According to HSE06, Lu2MgWO6 (P1) has a highest W on-site moment magnitude within atom-centered spheres of 0.85 μ_B.
According to r²SCAN, CaAlAsO (P63mc) has a volume of 18.5 A^3/atom.